Computed values

According to DD-PBE0 on HSE06 geometries, V_Ga–As_Ga in zinc-blende GaAs (F4̄3m) (charge 0, spin 1/2, about C1 symmetry, nucleus: Ga with 4 As at 2.43 to 2.52 Å, 2.43 Å from the atom with the most spin) (remark: probably depends on the cell's size) has a net spin on the atom (in its Voronoi cell) of 0.016 electrons.
At the DD-PBE0 on HSE06 geometries level, Cd_In in bixbyite In₂O₃ (charge +1, spin 1, on the In site with 6 O at a mean 2.19 Å, about C2 symmetry, nucleus: Cd with 6 O at 2.15 to 2.36 Å, part of the defect, 2.34 Å from the atom with the most spin) (remark: a lower, rearranged state exists) shows a net spin on the atom (in its Voronoi cell) of 0.072 electrons.
At the r²SCAN on HSE06 geometries level, Hf on Al's site next to Hf on Al's site in wurtzite AlN (P63mc) (charge -1, spin 1/2, about Cs symmetry, nucleus: Al with 4 N at 1.85 to 1.91 Å, 3.34 Å from the atom with the most spin, mean of 2 alike) shows a net spin on the atom (in its Voronoi cell) of 0.003 electrons.
At the DD-PBE0 on HSE06 geometries level, Ni_Si in 3C-SiC (F4̄3m) (3C polytype, charge 0, spin 1, about Cs symmetry, nucleus: Ni with 4 C at 1.95 to 1.96 Å, part of the defect and with the most spin) shows a net spin on the atom (in its Voronoi cell) of 1.107 electrons.